Task: estimate the HSE result for the (10$\bar{1}$0) face of CdZn$_{2}$Se$_{3}$ (space group P31m, no. 157) (12.2 Å thick).
Answer: calculated E$_{g}$^dir 2.512 eV

Q: What does r²SCAN give for the (100) face of CdHgZn$_{3}$Se$_{5}$ (space group Imm2, no. 44) (6.2 Å thick)?
A: The calculated E$_{g}$^dir is 1.602 eV.

Q: What does HSE give for the (100) surface plane of Cs₂HgSnTe₄ (space group I4̄2m) (13.5 Å film)?
A: The calculated E$_{g}$^dir is 1.818 eV.

Task: estimate the HISS result for the (010) face of ThZrTiO$_{6}$ (space group Cm, no. 8) (3.9 Å thick).
Answer: calculated E$_{g}$^dir 6.218 eV

Task: estimate the PBEsol+D3(BJ) result for the (100) face of CaO$_{2}$ (space group Pna2$_{1}$, no. 33) (14.0 Å thick).
Answer: calculated E$_{g}$^dir 2.752 eV

Q: What does HISS give for SnZrBr6 (space group R-3)?
A: The calculated E$_{g}$^dir is 3.011 eV.

Task: estimate the PBEsol+D3 result for an ultrathin sheet of SnAs (space group R3m, no. 160) (thickness of 3 layers) (remark: doubtful: the gap is so narrow that the bands may be crossed or inverted).
Answer: calculated E$_{g}$^dir 0.403 eV

Q: What does HISS give for the (11$\bar{2}$0) face of BeCdSSe (space group P3m1, no. 156) (17.1 Å thick)?
A: The calculated E$_{g}$^dir is 2.724 eV.

Task: estimate the HSE result for the (100) surface plane of TlAsSe₃ (space group P2₁) (19.1 Å film).
Answer: calculated E$_{g}$^dir 1.496 eV

Q: What does HSE give for the (010) face of CsHSe (space group P2$_{1}$/m, no. 11) (11.1 Å thick)?
A: The calculated E$_{g}$^dir is 3.617 eV.

Q: What does N12-SX give for the (010) face of InAl$_{3}$P$_{3}$As (space group Cm, no. 8) (6.0 Å thick)?
A: The calculated E$_{g}$^dir is 1.050 eV.

Q: What does HSE give for Cd3ZnS4 (space group R3m)?
A: The calculated E$_{g}$^dir is 2.218 eV.